Relaxed structures from a DFT study of these cases:
- butanethiol adsorbed on hydroxylated monoclinic HfO2(-111), with 2.3 terminal OH and 2.3 bridging OH per nm²
- the reaction BuSH → SBu* + H* (by S-H scission; BuSH = butanethiol) on hydroxylated monoclinic HfO2(-111), with 2.3 terminal OH and 2.3 bridging OH per nm²
- the reaction OH* + BuSH → SBu* + H2O (BuSH = butanethiol) on hydroxylated monoclinic HfO2(-111), with 2.3 terminal OH and 2.3 bridging OH per nm²

They can include metastable forms and reference structures, such as a clean host or a free molecule. Learned potentials proposed many of the starting structures, and made any amorphous part.

A slab (C4H22Hf36O78S), relaxed in r2SCAN+rVV10 with the first 45 atoms held:
141
Lattice="11.8704 0 0 -4.9449 11.0328 0 0 0 32.5" pbc="T T F"
H 5.751 0.775 6.004
H 0.148 4.439 6
H 6.411 8.122 6.001
O 6.536 0.742 6.556
O 0.933 4.409 6.553
O 7.196 8.091 6.554
H 7.313 2.317 6.789
H 1.708 5.995 6.787
H -3.897 9.674 6.787
O 7.827 3.063 7.194
O 2.221 6.74 7.193
O -3.384 10.418 7.194
O 10.59 0.437 7.717
O 4.985 4.115 7.717
O -0.62 7.793 7.717
O 4.18 0.523 7.891
O -1.425 4.201 7.891
O 4.84 7.878 7.891
O 1.743 1.992 8.309
Hf 9.5 2.307 8.263
O 8.008 5.67 8.308
Hf 3.895 5.984 8.263
O 2.403 9.348 8.307
Hf -1.71 9.662 8.263
Hf 6.26 0.164 8.485
O 8.253 0.694 8.528
Hf 3.756 2.563 8.468
Hf 0.655 3.841 8.484
O 2.648 4.372 8.528
Hf -1.849 6.241 8.467
Hf 6.92 7.519 8.484
O -2.957 8.05 8.527
Hf 4.416 9.918 8.467
Hf 0.508 0.409 8.787
Hf 6.774 4.087 8.787
Hf 1.168 7.764 8.787
O 5.817 2.116 9.188
O 0.213 5.793 9.187
O 6.478 9.47 9.187
O -0.556 2.245 9.378
O 5.71 5.923 9.378
O 0.104 9.6 9.378
O 8.502 3.201 9.728
O 2.897 6.879 9.728
O -2.708 10.556 9.728
O 3.702 2.765 10.434
O -1.907 6.447 10.433
O 4.359 10.128 10.441
O 6.621 0.148 10.797
O 1.008 3.825 10.781
O 7.27 7.51 10.792
O 0.206 0.299 10.941
O 6.472 3.974 10.941
O 0.865 7.656 10.938
Hf 5.498 1.973 11.298
Hf -0.116 5.654 11.293
Hf 6.136 9.344 11.318
Hf -0.268 2.276 11.542
Hf 5.998 5.957 11.542
Hf 0.396 9.636 11.545
O 4.225 0.414 11.612
O -1.383 4.092 11.612
O 4.88 7.766 11.616
O 9.628 1.681 11.686
O 4.02 5.357 11.674
O -1.587 9.038 11.675
Hf -2.697 10.85 11.747
Hf 8.51 3.493 11.751
Hf 2.903 7.171 11.751
Hf 8.381 0.108 12.019
Hf 2.757 3.796 11.979
Hf -2.852 7.475 11.982
O 1.774 1.795 12.348
O 8.035 5.475 12.35
O 2.427 9.147 12.364
O 7.242 1.946 12.518
O 1.625 5.623 12.499
O -3.974 9.308 12.518
O 4.551 3.004 12.847
O -1.059 6.686 12.846
O 5.206 10.34 12.887
O -0.268 2.557 13.565
O 5.99 6.221 13.573
O 0.371 9.892 13.576
O 8.797 3.545 13.916
O 3.187 7.177 13.906
O -2.4 10.885 13.913
O 2.429 3.663 14.079
O -3.186 7.34 14.085
O 3.083 11.007 14.123
Hf 1.473 1.687 14.494
Hf 7.734 5.363 14.505
Hf 2.122 9.027 14.509
O 5.592 1.396 14.749
O -0.012 5.081 14.737
Hf 7.589 1.935 14.806
Hf 4.493 3.212 14.81
Hf 1.983 5.604 14.796
Hf -1.115 6.896 14.808
O 6.26 8.749 14.804
Hf -3.623 9.294 14.78
Hf 5.138 10.574 14.922
O 0.254 0.108 14.987
Hf -1.261 3.483 15.018
O 6.503 3.778 15.001
Hf 4.995 7.139 15.031
O 0.895 7.449 15.009
Hf -0.599 10.827 15.037
O 9.661 1.607 15.376
O 4.054 5.245 15.414
O -1.562 8.928 15.41
O 3.257 1.666 15.576
O -2.345 5.352 15.576
O 3.893 8.953 15.555
O 0.424 2.73 16.08
O 6.677 6.377 16.106
O 1.071 10.066 16.101
H 0.942 3.492 16.465
H 7.199 7.109 16.509
H 1.59 10.814 16.499
O 7.309 1.341 16.734
O 1.693 5.001 16.728
O -3.88 8.735 16.762
H 8.087 1.278 17.294
H 2.49 4.958 17.264
H -3.066 8.693 17.271
H 6.485 9.48 17.474
H 0.303 0.909 17.67
H 10.081 2.197 17.748
S 5.437 10.338 17.717
H -1.616 4.629 18.302
C 11.404 0.658 18.4
C 10.541 1.874 18.689
H 0.38 3.174 18.688
H 0 0.282 19.312
C -0.527 3.027 19.281
C -1.325 4.323 19.312
H 9.72 1.606 19.365
H -0.744 5.139 19.746
H 9.629 4.211 19.896
H -0.199 2.761 20.292

A slab (C4H22Hf36O78S), relaxed in r2SCAN+rVV10 with the first 45 atoms held:
141
Lattice="11.8704 0 0 -4.9449 11.0328 0 0 0 32.5" pbc="T T F"
H 5.751 0.775 6.004
H 0.148 4.439 6
H 6.411 8.122 6.001
O 6.536 0.742 6.556
O 0.933 4.409 6.553
O 7.196 8.091 6.554
H 7.313 2.317 6.789
H 1.708 5.995 6.787
H -3.897 9.674 6.787
O 7.827 3.063 7.194
O 2.221 6.74 7.193
O -3.384 10.418 7.194
O 10.59 0.437 7.717
O 4.985 4.115 7.717
O -0.62 7.793 7.717
O 4.18 0.523 7.891
O -1.425 4.201 7.891
O 4.84 7.878 7.891
O 1.743 1.992 8.309
Hf 9.5 2.307 8.263
O 8.008 5.67 8.308
Hf 3.895 5.984 8.263
O 2.403 9.348 8.307
Hf -1.71 9.662 8.263
Hf 6.26 0.164 8.485
O 8.253 0.694 8.528
Hf 3.756 2.563 8.468
Hf 0.655 3.841 8.484
O 2.648 4.372 8.528
Hf -1.849 6.241 8.467
Hf 6.92 7.519 8.484
O -2.957 8.05 8.527
Hf 4.416 9.918 8.467
Hf 0.508 0.409 8.787
Hf 6.774 4.087 8.787
Hf 1.168 7.764 8.787
O 5.817 2.116 9.188
O 0.213 5.793 9.187
O 6.478 9.47 9.187
O -0.556 2.245 9.378
O 5.71 5.923 9.378
O 0.104 9.6 9.378
O 8.502 3.201 9.728
O 2.897 6.879 9.728
O -2.708 10.556 9.728
O 3.699 2.766 10.435
O -1.908 6.437 10.434
O 4.357 10.12 10.433
O 6.613 0.149 10.788
O 1.006 3.827 10.791
O 7.273 7.5 10.787
O 0.204 0.303 10.941
O 6.471 3.976 10.938
O 0.864 7.651 10.937
Hf 5.492 1.978 11.297
Hf -0.113 5.652 11.294
Hf 6.151 9.332 11.293
Hf 5.996 5.952 11.544
Hf 0.392 9.63 11.544
O 4.227 0.413 11.621
Hf -0.27 2.28 11.576
O -1.38 4.089 11.625
O 4.885 7.766 11.617
O 9.625 1.679 11.683
O 4.017 5.359 11.674
O -1.586 9.036 11.673
Hf -2.7 10.853 11.748
Hf 8.517 3.493 11.755
Hf 2.906 7.171 11.751
Hf 8.36 0.115 11.984
Hf 2.754 3.796 11.986
Hf -2.85 7.476 11.98
O 1.773 1.799 12.351
O 8.035 5.465 12.358
O 2.43 9.144 12.352
O 7.242 1.956 12.507
O 1.626 5.628 12.514
O -3.976 9.311 12.497
O 4.553 3.013 12.842
O -1.05 6.679 12.845
O 5.207 10.355 12.841
O -0.284 2.531 13.611
O 5.981 6.207 13.577
O 0.379 9.876 13.573
O 3.199 7.197 13.923
O -2.409 10.877 13.913
O 8.817 3.525 13.953
O 2.431 3.663 14.084
O -3.186 7.35 14.064
O 3.072 10.999 14.076
Hf 1.465 1.677 14.501
Hf 7.731 5.36 14.504
Hf 2.131 9.034 14.509
O 5.601 1.386 14.711
O 6.258 8.735 14.744
Hf 7.597 1.917 14.799
Hf 4.501 3.206 14.804
O -0.012 5.071 14.812
Hf 1.987 5.602 14.806
Hf -1.109 6.908 14.8
Hf -3.622 9.282 14.797
Hf 5.152 10.556 14.804
O 0.243 0.084 15.01
O 6.511 3.766 15.006
Hf 5.005 7.141 15.038
O 0.908 7.448 15.006
Hf -0.598 10.829 15.022
Hf -1.279 3.486 15.124
O 9.66 1.516 15.383
O 4.059 5.243 15.414
O -1.552 8.931 15.395
O -2.357 5.401 15.547
O 3.277 1.659 15.565
O 3.921 9.011 15.578
O 0.5 2.691 16.093
O 6.684 6.387 16.104
O 1.068 10.065 16.096
H 1.013 3.437 16.492
H 7.202 7.141 16.494
H 1.582 10.821 16.492
O 7.264 1.323 16.722
O -3.892 8.681 16.734
O 1.745 5.039 16.766
H 2.581 4.987 17.238
H 8.012 1.317 17.324
H -3.087 8.639 17.258
H -0.782 8.094 17.533
S 9.852 3.347 17.803
H -2.494 6.166 17.901
H 10.755 2.369 17.986
H -0.231 4.946 18.014
H 0.481 6.984 18.072
C -0.267 7.702 18.417
C -1.098 4.7 18.63
C -2.018 5.892 18.849
H 0.271 8.546 18.852
C -1.25 7.091 19.409
H 9.049 5.606 19.532
H -0.747 4.305 19.584
H -1.976 7.849 19.719
H -0.721 6.787 20.319

A slab (C4H22Hf36O78S), relaxed in r2SCAN+rVV10 with the first 45 atoms held:
141
Lattice="11.8704 0 0 -4.9449 11.0328 0 0 0 32.5" pbc="T T F"
H 5.751 0.775 6.004
H 0.148 4.439 6
H 6.411 8.122 6.001
O 6.536 0.742 6.556
O 0.933 4.409 6.553
O 7.196 8.091 6.554
H 7.313 2.317 6.789
H 1.708 5.995 6.787
H -3.897 9.674 6.787
O 7.827 3.063 7.194
O 2.221 6.74 7.193
O -3.384 10.418 7.194
O 10.59 0.437 7.717
O 4.985 4.115 7.717
O -0.62 7.793 7.717
O 4.18 0.523 7.891
O -1.425 4.201 7.891
O 4.84 7.878 7.891
O 1.743 1.992 8.309
Hf 9.5 2.307 8.263
O 8.008 5.67 8.308
Hf 3.895 5.984 8.263
O 2.403 9.348 8.307
Hf -1.71 9.662 8.263
Hf 6.26 0.164 8.485
O 8.253 0.694 8.528
Hf 3.756 2.563 8.468
Hf 0.655 3.841 8.484
O 2.648 4.372 8.528
Hf -1.849 6.241 8.467
Hf 6.92 7.519 8.484
O -2.957 8.05 8.527
Hf 4.416 9.918 8.467
Hf 0.508 0.409 8.787
Hf 6.774 4.087 8.787
Hf 1.168 7.764 8.787
O 5.817 2.116 9.188
O 0.213 5.793 9.187
O 6.478 9.47 9.187
O -0.556 2.245 9.378
O 5.71 5.923 9.378
O 0.104 9.6 9.378
O 8.502 3.201 9.728
O 2.897 6.879 9.728
O -2.708 10.556 9.728
O 3.699 2.765 10.435
O -1.907 6.437 10.434
O 4.357 10.12 10.433
O 6.613 0.148 10.787
O 1.006 3.827 10.792
O 7.273 7.5 10.786
O 0.204 0.303 10.941
O 6.471 3.976 10.938
O 0.865 7.652 10.937
Hf 5.492 1.977 11.296
Hf -0.114 5.653 11.295
Hf 6.151 9.333 11.293
Hf 5.996 5.952 11.543
Hf 0.392 9.63 11.544
O 4.227 0.413 11.622
Hf -0.27 2.28 11.575
O -1.38 4.09 11.626
O 4.884 7.767 11.615
O 9.625 1.679 11.681
O 4.017 5.359 11.674
O -1.586 9.036 11.671
Hf -2.701 10.852 11.748
Hf 8.517 3.492 11.756
Hf 2.905 7.171 11.751
Hf 8.36 0.115 11.984
Hf 2.754 3.796 11.986
Hf -2.849 7.476 11.98
O 1.774 1.797 12.351
O 8.034 5.466 12.357
O 2.43 9.145 12.353
O 7.241 1.953 12.506
O 1.625 5.628 12.515
O -3.976 9.312 12.496
O 4.554 3.011 12.842
O -1.048 6.683 12.847
O 5.209 10.357 12.842
O -0.284 2.527 13.61
O 5.979 6.213 13.573
O 0.377 9.872 13.575
O 8.816 3.518 13.948
O 3.195 7.198 13.923
O -2.406 10.872 13.916
O 2.432 3.662 14.083
O -3.186 7.354 14.063
O 3.076 11.002 14.077
Hf 1.466 1.676 14.501
Hf 7.727 5.357 14.5
Hf 2.131 9.033 14.509
O 5.601 1.384 14.718
O 6.258 8.739 14.745
Hf 7.597 1.918 14.799
Hf 4.5 3.204 14.804
O -0.011 5.073 14.814
Hf 1.988 5.601 14.807
Hf -1.115 6.907 14.805
Hf -3.622 9.281 14.8
Hf 5.153 10.56 14.805
O 0.243 0.085 15.01
O 6.51 3.765 15.004
Hf 5.005 7.143 15.036
O 0.908 7.448 15.022
Hf -0.599 10.825 15.027
Hf -1.274 3.486 15.123
O 9.659 1.524 15.4
O 4.063 5.243 15.41
O -1.547 8.926 15.412
O -2.366 5.395 15.529
O 3.277 1.657 15.565
O 3.922 9.013 15.577
O 0.505 2.69 16.089
O 6.681 6.389 16.099
O 1.078 10.07 16.095
H 1.019 3.438 16.482
H 7.203 7.139 16.491
H 1.59 10.829 16.488
O 7.273 1.326 16.728
O -3.887 8.677 16.735
O 1.761 5.025 16.765
H 2.609 4.971 17.216
H -3.066 8.626 17.233
H 8.039 1.289 17.305
H -0.518 6.107 17.331
S 9.901 3.455 17.812
H 0.081 8.536 17.849
H 10.548 2.303 18.055
C -0.964 6.006 18.328
H -2.018 6.3 18.264
H 0.186 4.207 18.568
C -0.832 4.552 18.747
C -0.314 8.385 18.856
H -1.356 8.719 18.864
H 0.841 6.621 19.302
C -0.21 6.927 19.279
H 0.243 9.038 19.53
H -1.086 4.429 19.8
H -0.6 6.798 20.295

A slab (C4H22Hf36O78S), relaxed in r2SCAN+rVV10 with the first 45 atoms held:
141
Lattice="11.8704 0 0 -4.9449 11.0328 0 0 0 32.5" pbc="T T F"
H 5.751 0.775 6.004
H 0.148 4.439 6
H 6.411 8.122 6.001
O 6.536 0.742 6.556
O 0.933 4.409 6.553
O 7.196 8.091 6.554
H 7.313 2.317 6.789
H 1.708 5.995 6.787
H -3.897 9.674 6.787
O 7.827 3.063 7.194
O 2.221 6.74 7.193
O -3.384 10.418 7.194
O 10.59 0.437 7.717
O 4.985 4.115 7.717
O -0.62 7.793 7.717
O 4.18 0.523 7.891
O -1.425 4.201 7.891
O 4.84 7.878 7.891
O 1.743 1.992 8.309
Hf 9.5 2.307 8.263
O 8.008 5.67 8.308
Hf 3.895 5.984 8.263
O 2.403 9.348 8.307
Hf -1.71 9.662 8.263
Hf 6.26 0.164 8.485
O 8.253 0.694 8.528
Hf 3.756 2.563 8.468
Hf 0.655 3.841 8.484
O 2.648 4.372 8.528
Hf -1.849 6.241 8.467
Hf 6.92 7.519 8.484
O -2.957 8.05 8.527
Hf 4.416 9.918 8.467
Hf 0.508 0.409 8.787
Hf 6.774 4.087 8.787
Hf 1.168 7.764 8.787
O 5.817 2.116 9.188
O 0.213 5.793 9.187
O 6.478 9.47 9.187
O -0.556 2.245 9.378
O 5.71 5.923 9.378
O 0.104 9.6 9.378
O 8.502 3.201 9.728
O 2.897 6.879 9.728
O -2.708 10.556 9.728
O 3.702 2.767 10.435
O -1.907 6.448 10.434
O 4.359 10.128 10.44
O 6.621 0.149 10.796
O 1.009 3.825 10.782
O 7.271 7.508 10.791
O 0.206 0.3 10.942
O 6.472 3.976 10.941
O 0.864 7.655 10.938
Hf 5.498 1.975 11.298
Hf -0.115 5.654 11.293
Hf 6.137 9.342 11.316
Hf -0.266 2.278 11.546
Hf 5.998 5.957 11.542
Hf 0.394 9.636 11.541
O 4.224 0.415 11.61
O -1.383 4.093 11.608
O 4.88 7.765 11.615
O 9.63 1.682 11.691
O 4.021 5.356 11.676
O -1.587 9.038 11.676
Hf -2.698 10.852 11.749
Hf 8.512 3.496 11.751
Hf 2.904 7.167 11.75
Hf 8.381 0.109 12.014
Hf 2.757 3.795 11.982
Hf -2.852 7.475 11.983
O 1.773 1.796 12.353
O 8.035 5.477 12.351
O 2.426 9.145 12.357
O 7.242 1.95 12.516
O 1.625 5.622 12.5
O -3.975 9.307 12.515
O 4.553 3.004 12.849
O -1.058 6.684 12.848
O 5.203 10.333 12.885
O -0.265 2.566 13.57
O 5.992 6.225 13.576
O 0.372 9.896 13.571
O 8.799 3.548 13.915
O 3.188 7.177 13.906
O -2.399 10.884 13.915
O 2.432 3.665 14.083
O -3.184 7.341 14.089
O 3.08 11.01 14.113
Hf 1.469 1.689 14.505
Hf 7.739 5.363 14.506
Hf 2.119 9.028 14.495
O -0.008 5.08 14.748
O 5.595 1.398 14.751
Hf 7.593 1.937 14.798
Hf 4.495 3.213 14.811
Hf 1.983 5.601 14.805
Hf -1.111 6.892 14.81
O 6.263 8.75 14.821
Hf -3.619 9.296 14.78
Hf 5.135 10.571 14.915
O 0.249 0.107 14.968
Hf -1.261 3.478 15.03
O 6.506 3.78 15.004
Hf 4.994 7.141 15.031
O 0.901 7.45 15.02
Hf -0.599 10.83 15.033
O 9.657 1.607 15.371
O 4.061 5.249 15.419
O -1.548 8.926 15.404
O 3.887 8.966 15.538
O 3.26 1.667 15.574
O -2.343 5.352 15.577
O 0.41 2.71 16.097
O 6.684 6.383 16.111
O 1.076 10.074 16.096
H 0.928 3.457 16.501
H 7.203 7.112 16.517
H 1.591 10.839 16.475
O 7.324 1.321 16.726
O 1.705 4.99 16.732
O -3.839 8.804 16.777
H -2.995 8.743 17.234
H 8.119 1.277 17.266
H 2.503 4.937 17.264
H 6.87 10.075 17.485
H 5.202 8.225 17.673
S 5.619 10.578 17.723
H 3.062 7.168 17.787
H 2.991 9.637 17.799
H 0.86 8.31 18.046
C 4.96 9.013 18.391
C 3.46 9.097 18.624
C 2.825 7.713 18.712
H 0.888 6.762 18.902
C 1.313 7.767 18.879
H 5.502 8.789 19.311
H 3.283 7.142 19.528
H 3.259 9.667 19.537
H 1.041 8.278 19.806

A slab (C4H22Hf36O78S), relaxed in r2SCAN+rVV10 with the first 45 atoms held:
141
Lattice="11.8704 0 0 -4.9449 11.0328 0 0 0 32.5" pbc="T T F"
H 5.751 0.775 6.004
H 0.148 4.439 6
H 6.411 8.122 6.001
O 6.536 0.742 6.556
O 0.933 4.409 6.553
O 7.196 8.091 6.554
H 7.313 2.317 6.789
H 1.708 5.995 6.787
H -3.897 9.674 6.787
O 7.827 3.063 7.194
O 2.221 6.74 7.193
O -3.384 10.418 7.194
O 10.59 0.437 7.717
O 4.985 4.115 7.717
O -0.62 7.793 7.717
O 4.18 0.523 7.891
O -1.425 4.201 7.891
O 4.84 7.878 7.891
O 1.743 1.992 8.309
Hf 9.5 2.307 8.263
O 8.008 5.67 8.308
Hf 3.895 5.984 8.263
O 2.403 9.348 8.307
Hf -1.71 9.662 8.263
Hf 6.26 0.164 8.485
O 8.253 0.694 8.528
Hf 3.756 2.563 8.468
Hf 0.655 3.841 8.484
O 2.648 4.372 8.528
Hf -1.849 6.241 8.467
Hf 6.92 7.519 8.484
O -2.957 8.05 8.527
Hf 4.416 9.918 8.467
Hf 0.508 0.409 8.787
Hf 6.774 4.087 8.787
Hf 1.168 7.764 8.787
O 5.817 2.116 9.188
O 0.213 5.793 9.187
O 6.478 9.47 9.187
O -0.556 2.245 9.378
O 5.71 5.923 9.378
O 0.104 9.6 9.378
O 8.502 3.201 9.728
O 2.897 6.879 9.728
O -2.708 10.556 9.728
O 3.7 2.77 10.438
O -1.906 6.446 10.434
O 4.358 10.121 10.434
O 6.613 0.151 10.787
O 1.01 3.826 10.79
O 7.274 7.5 10.785
O 0.205 0.3 10.938
O 6.472 3.976 10.941
O 0.865 7.655 10.939
Hf 5.488 1.98 11.302
Hf -0.114 5.655 11.296
Hf 6.152 9.33 11.295
Hf -0.268 2.278 11.544
Hf 5.999 5.953 11.548
Hf 0.392 9.634 11.547
O 4.223 0.414 11.615
O -1.382 4.091 11.613
O 4.887 7.767 11.619
O 9.624 1.682 11.676
O 4.022 5.358 11.681
Hf 2.907 7.172 11.749
O -1.582 9.036 11.681
Hf 8.511 3.495 11.752
Hf -2.7 10.847 11.752
Hf 8.361 0.119 11.985
Hf 2.759 3.795 11.994
Hf -2.85 7.475 11.987
O 1.769 1.793 12.356
O 8.037 5.471 12.357
O 2.431 9.149 12.352
O 7.234 1.95 12.513
O 1.633 5.631 12.504
O -3.974 9.303 12.495
O -1.057 6.682 12.846
O 5.21 10.362 12.845
O 4.551 2.999 12.865
O -0.283 2.539 13.574
O 5.991 6.212 13.579
O 0.394 9.915 13.577
O 8.806 3.524 13.921
O 3.2 7.207 13.919
O -2.409 10.87 13.92
O 2.423 3.664 14.091
O -3.183 7.333 14.088
O 3.088 11.014 14.085
Hf 1.464 1.677 14.502
Hf 7.74 5.358 14.512
Hf 2.138 9.034 14.502
O -0.007 5.068 14.74
O 6.258 8.746 14.734
O 5.599 1.394 14.79
Hf 7.594 1.927 14.803
Hf 4.49 3.214 14.838
Hf 1.987 5.61 14.802
Hf -1.112 6.886 14.809
Hf -3.615 9.278 14.819
Hf 5.159 10.565 14.807
O 0.24 0.096 14.999
Hf -1.258 3.47 15.038
O 6.514 3.773 15.004
Hf 5.01 7.148 15.035
O 0.903 7.455 14.998
Hf -0.607 10.82 15.042
O 9.665 1.569 15.408
O 4.058 5.258 15.4
O -1.526 8.914 15.372
O 3.246 1.653 15.544
O -2.341 5.336 15.575
O 3.927 9.018 15.574
O 0.421 2.714 16.102
O 6.688 6.396 16.107
O 1.098 10.05 16.104
H 0.933 3.464 16.501
H 7.206 7.134 16.518
H 1.625 10.801 16.485
O 7.332 1.331 16.746
O 1.693 5.045 16.736
O -3.887 8.738 16.74
H 8.15 1.28 17.248
H 5.462 3.048 17.313
H 2.472 5.051 17.297
H -3.135 8.8 17.345
H 3.696 3.329 17.531
H 4.95 0.627 17.702
H -0.116 9.116 17.849
C 4.667 3.278 18.035
H 3.244 0.886 18.095
H 4.892 4.266 18.44
C 4.251 0.838 18.52
S -1.052 9.112 18.819
C 4.635 2.193 19.105
C -0.615 10.735 19.525
H 5.621 2.121 19.575
H 3.926 2.468 19.894
H 0.383 10.666 19.963
H -1.323 10.886 20.343

A slab (C4H22Hf36O78S), relaxed in r2SCAN+rVV10 with the first 45 atoms held:
141
Lattice="11.8704 0 0 -4.9449 11.0328 0 0 0 32.5" pbc="T T F"
H 5.751 0.775 6.004
H 0.148 4.439 6
H 6.411 8.122 6.001
O 6.536 0.742 6.556
O 0.933 4.409 6.553
O 7.196 8.091 6.554
H 7.313 2.317 6.789
H 1.708 5.995 6.787
H -3.897 9.674 6.787
O 7.827 3.063 7.194
O 2.221 6.74 7.193
O -3.384 10.418 7.194
O 10.59 0.437 7.717
O 4.985 4.115 7.717
O -0.62 7.793 7.717
O 4.18 0.523 7.891
O -1.425 4.201 7.891
O 4.84 7.878 7.891
O 1.743 1.992 8.309
Hf 9.5 2.307 8.263
O 8.008 5.67 8.308
Hf 3.895 5.984 8.263
O 2.403 9.348 8.307
Hf -1.71 9.662 8.263
Hf 6.26 0.164 8.485
O 8.253 0.694 8.528
Hf 3.756 2.563 8.468
Hf 0.655 3.841 8.484
O 2.648 4.372 8.528
Hf -1.849 6.241 8.467
Hf 6.92 7.519 8.484
O -2.957 8.05 8.527
Hf 4.416 9.918 8.467
Hf 0.508 0.409 8.787
Hf 6.774 4.087 8.787
Hf 1.168 7.764 8.787
O 5.817 2.116 9.188
O 0.213 5.793 9.187
O 6.478 9.47 9.187
O -0.556 2.245 9.378
O 5.71 5.923 9.378
O 0.104 9.6 9.378
O 8.502 3.201 9.728
O 2.897 6.879 9.728
O -2.708 10.556 9.728
O 3.696 2.765 10.434
O -1.904 6.444 10.435
O 4.358 10.114 10.433
O 6.611 0.146 10.784
O 1.009 3.826 10.789
O 7.272 7.505 10.793
O 0.205 0.297 10.937
O 6.47 3.98 10.942
O 0.865 7.653 10.938
Hf 5.49 1.978 11.294
Hf -0.113 5.655 11.295
Hf 6.153 9.329 11.294
Hf -0.268 2.275 11.545
Hf 0.389 9.63 11.541
O 4.223 0.412 11.619
O -1.377 4.09 11.62
Hf 5.995 5.958 11.578
O 4.885 7.767 11.622
O 9.626 1.681 11.67
Hf 8.511 3.497 11.748
O 4.02 5.357 11.683
O -1.589 9.036 11.674
Hf 2.913 7.17 11.754
Hf -2.701 10.847 11.752
Hf 8.361 0.122 11.975
Hf 2.755 3.793 11.985
Hf -2.851 7.473 11.987
O 8.041 5.474 12.349
O 1.769 1.789 12.355
O 2.429 9.145 12.352
O 7.235 1.955 12.495
O 1.636 5.633 12.508
O -3.98 9.305 12.516
O 4.548 3.003 12.843
O -1.05 6.685 12.846
O 5.215 10.361 12.841
O -0.283 2.521 13.577
O 5.984 6.212 13.61
O 0.372 9.881 13.573
O 8.808 3.512 13.914
O 3.211 7.208 13.95
O -2.412 10.873 13.924
O 2.415 3.646 14.077
O -3.172 7.339 14.085
O 3.08 11.027 14.059
Hf 1.47 1.677 14.511
Hf 7.732 5.349 14.496
Hf 2.126 9.038 14.494
O 5.596 1.38 14.736
O -0.002 5.065 14.736
Hf 7.588 1.924 14.795
Hf 4.494 3.205 14.805
Hf 1.996 5.597 14.795
Hf -1.107 6.88 14.808
O 6.249 8.746 14.798
Hf -3.624 9.275 14.814
Hf 5.154 10.582 14.797
O 0.245 0.091 15.013
Hf -1.258 3.468 15.033
O 6.51 3.757 15.001
O 0.905 7.447 15.015
Hf -0.604 10.821 15.031
Hf 4.991 7.16 15.138
O 9.659 1.568 15.415
O 4.058 5.21 15.383
O -1.552 8.922 15.418
O 3.901 9.078 15.546
O 3.262 1.657 15.575
O -2.33 5.332 15.562
O 0.417 2.712 16.099
O 6.777 6.357 16.081
O 1.077 10.068 16.095
H 0.936 3.463 16.494
H 7.3 7.099 16.477
H 1.597 10.83 16.475
O 7.306 1.307 16.727
O 1.713 5.004 16.728
O -3.89 8.692 16.769
H 2.523 4.938 17.243
H 8.11 1.279 17.252
H -3.072 8.653 17.274
H 1.925 7.742 17.427
H -0.453 8.383 17.741
S 4.793 7.249 17.944
H 5.903 8.018 17.981
H 3.67 9.376 17.971
C 2.189 7.893 18.479
C 3.589 8.471 18.574
H 1.276 9.82 18.746
C -0.269 8.326 18.818
H 2.154 6.904 18.949
H -0.416 7.292 19.139
C 1.147 8.801 19.122
H -1.014 8.945 19.323
H 3.861 8.688 19.609
H 1.312 8.838 20.204
